Calculated properties

Q: What does r²SCAN give for ruthenium at the Σ17 (410)[001] symmetric tilt boundary in face-centered cubic copper (1 solute atom per 0.79 nm²) (remark: only its sign was checked against measurements)?
A: The change in Griffith work of interfacial separation per solute atom (Rice-Wang, negative if embrittling), solute kept at the site where cleavage finds it is 0.84 eV and the change in ideal work of separation per area, solute remaining where cleavage leaves it is 0.17 J m⁻².

Task: estimate the r²SCAN result for Ta-doped Σ9 (114)[1-10] symmetric tilt grain boundary in bcc W (1 solute atom per 0.85 nm²) (remark: only its sign was checked against measurements).
Answer: Rice-Wang change in cleavage work per impurity atom (negative when embrittling), impurity at its minimum-energy site on either cleaved surface 0.42 eV and work of separation with solute minus that without, per area (solute at the most stable site of either fracture surface) 0.08 J m⁻²